DFT results

- a-InGaZnO4 (low density, 5.53 g/cc), Ga atom (bonded to 4 O; to 5 O without the defect; 2.44 Å from the defect) at an O vacancy with one H 4.3 Å away (charge +1; as H on metal; the missing O was bonded to 3 Ga and 1 Zn; the metals nearest to the vacant site are Ga at 2.1 Å, Zn at 2.2 Å, Ga at 2.4 Å, Ga at 2.5 Å and Ga at 3.1 Å): r²SCAN (remark: not checked against measurements; a learned potential made the glass; the structure isn't a minimum in HSE06; without the cell's charged background, about 0.2 eV higher per unit of positive charge; with the core hole its sign may differ) Ga 1s binding energy shift without final-state effects, relative to the Ga average in the defect-free film 0.00 eV, change in the atom's initial-state Ga 1s binding energy on introducing the defect 0.46 eV
- θ-Al2O3, defect pair of a F substitutional on O and a Mg substitutional on Al (FO–MgAl), in its lowest form at each charge: DD-r2SCAN (remark: the supercell may bias an open shell's anisotropy; not checked against measurements) gradient of formation energy against tensile biaxial strain, (001) plane, charge +1, p-type limit (EF at VBM) -147 meV/%, strain sensitivity of the charged-state formation energy at the VBM, q = +1, uniaxial tensile stress along [100], signed per unit tensile strain -28 meV/%
- bond scission of adsorbed Al(C2H5)2Cl that gives Al(C2H5)Cl* and C2H5* on the Al-terminated (100) surface of NiAl: r2SCAN+rVV10//rev-vdW-DF2 (remark: the same calculation in rev-vdW-DF2 missed its lab check) reaction barrier measured from the adsorbed reactant 0.20 eV, TS energy vs. gas-phase reactant -2.08 eV
- α-quartz SiO2 [P3_221], defect pair of a Zr substitutional on Si and a Zr substitutional on Si (ZrSi–ZrSi), charge +1, spin 1/2, about C1 symmetry, nucleus: Zr with 4 O at 1.91 to 2.10 Å, part of the defect, 2.1 Å from the atom with the most spin: r2SCAN on HSE06 geometries (remark: the isotropic part is numerically unsure by about 3 MHz; the isotropic part lacks core polarization; in a test radical the isotropic part was over 25% off the all-electron value) ⁹¹Zr isotropic hyperfine coupling constant 14.2 MHz
- near-interfacial V_Si center in a Si4O5N2-on-Si(001) stack, 1.0 Å into the Si from interface 1: HSE06 (remark: one site in one model; shallow levels aren't counted) stable charge state q for EF = EV (Si) 1 e, stable charge q with the Fermi energy at the bottom of the Si conduction band 0.00 e
- amorphous phase of In-Ga-Zn-O with 2:1:3 cation stoichiometry, Ga atom (bonded to 4 O; 3.31 Å from the defect) at interstitial H (charge -1; as H on metal; nearest metals In at 1.8 Å, Zn at 2.4 Å, Zn at 2.5 Å, In at 2.8 Å and Zn at 3.0 Å): r²SCAN (remark: such values missed their lab check; a learned potential made the glass; usually not the lowest form at this charge) C_Q (e²qQ/h) of ⁷¹Ga -12.6 MHz, EFG asymmetry parameter η 0.65
- clean Cu(111), O atom (in C11H10Co2O5; bonded to C; O-C 1.16 Å; one of 4 alike) of the adsorbed product of the step CCTBA → CO* + C11H10Co2O5* (CCTBA dissociates at its Co-C bond), coverage 1.14 per nm²: PBEsol ΔSCF on r2SCAN+rVV10 geometries (remark: its lab check passed, but had no case like this; the product may have lower forms) O 1s binding energy (referenced to the Fermi level, calibrated to one measured line) 531.92 eV
- bcc Ta Σ3 (112)[1-10] symmetric tilt grain boundary containing O solute, one solute atom per 0.80 nm²: r²SCAN (remark: not checked against measurements; the host has moments that may be an artifact) ΔEFS, interstitial solute from bulk Ta to the cleaved surface, solute not relocated after cleavage (negative if bound) -1.05 eV